{"formula": "K3PuSb2Te6", "sg": "C2/m", "xc": "r2SCAN+rVV10 shifted to the HSE06 gap", "long-wavelength index of refraction": 2.92, "high-frequency dielectric constant": 8.54, "RI at 589 nm": 3.41, "Δn(λ → ∞)": 0.362, "Δn at 589 nm": 0.702, "photon energy at which the direct absorption coefficient reaches 1 μm⁻¹ [eV]": 2.06}
{"formula": "NpInRb₂Br₆", "sg": "P2₁/c, no. 14", "xc": "r2SCAN+rVV10 shifted to the HSE06 gap", "photon energy at which the direct absorption coefficient reaches 1 μm⁻¹ [eV]": 3.62, "calculated absorption threshold measured from the band-gap energy [eV]": 0.29, "photon energy at which the direct absorption coefficient reaches 10 μm⁻¹ [eV]": 4.41, "direct optical absorption coefficient α at λ = 589 nm [per μm]": 0.00, "limiting efficiency of a 0.5-micrometre-thick solar cell based on the direct absorption spectrum [%]": 0.6}
{"formula": "YScMgCo", "sg": "P4mm", "xc": "r2SCAN", "volume [Å3/atom]": 21.8}
{"formula": "Zn₃Li₁₀Ge₄O₁₆", "sg": "P1, no. 1", "xc": "r2SCAN", "O 2p electron count per atom (filled states)": 5.2, "band center ε_2p − E_VBM of occupied O states [eV]": -1.90}
{"formula": "sodium aluminum tetrafluoride", "sg": "P2₁/c, no. 14", "xc": "r2SCAN", "Al quadrupolar coupling constant C_Q (absolute value) [MHz]": 11.0, "max. NQR freq. (Al) [MHz]": 3.28}
{"formula": "Zn₂GeF₆", "sg": "P-31m, no. 162", "xc": "r2SCAN", "CBM effective mass [m₀]": 0.67}
{"formula": "NH4(HBr)Br", "sg": "Imm2", "xc": "r2SCAN+rVV10", "shortest N–H distance [Å]": 1.03, "shortest H–Br distance [Å]": 1.51}
{"formula": "HfBiSe", "sg": "C2/m, no. 12", "xc": "r2SCAN+rVV10", "total DOS at the Fermi energy calculated with SOC [per eV per atom]": 0.32}
{"formula": "ZrLa₂N₂S₂", "sg": "I4/mmm, no. 139", "xc": "r2SCAN", "m_e* in the ab plane [m₀]": 0.23}
{"formula": "CoHf₃B₇", "sg": "Cmcm, no. 63", "xc": "r2SCAN", "calculated E_g [eV]": 0.00}
{"formula": "TaAlSr₄O₈", "sg": "Cmmm, no. 65", "xc": "r2SCAN", "B_0 [GPa]": 138}
{"formula": "Ni₂CaK₃F₉", "sg": "P-3m1, no. 164", "xc": "r2SCAN+U", "calculated E_g [eV]": 5.45}
{"formula": "In₃CuLa₂", "sg": "Pmm2, no. 25", "xc": "r2SCAN", "resistivity–mean free path product along the worst axis [×10⁻¹⁶ Ω m²]": 41.4, "transport spin polarization P_t [%]": -10}
{"formula": "HfSiS", "sg": "P4/nmm, no. 129", "xc": "r2SCAN", "elastic tensor component C11 [GPa]": 279, "elastic tensor component C12 [GPa]": 76.0, "elastic tensor component C13 [GPa]": 86.2, "elastic tensor component C33 [GPa]": 212, "elastic tensor component C44 [GPa]": 98.9, "elastic tensor component C66 [GPa]": 133}
{"formula": "C10H14Cl4N4Zn", "sg": "C2/c", "xc": "r2SCAN+rVV10 shifted to the HSE06 gap", "photon energy at which the direct absorption coefficient reaches 1 μm⁻¹ [eV]": 4.13, "calculated absorption threshold measured from the band-gap energy [eV]": 0.13, "photon energy at which the direct absorption coefficient reaches 10 μm⁻¹ [eV]": 4.21, "direct optical absorption coefficient α at λ = 589 nm [per μm]": 0.00, "limiting efficiency of a 0.5-micrometre-thick solar cell based on the direct absorption spectrum [%]": 0.0}
{"formula": "Li2HgInF8", "sg": "I-4m2", "xc": "r2SCAN", "heat of formation [eV atom⁻¹]": -2.39}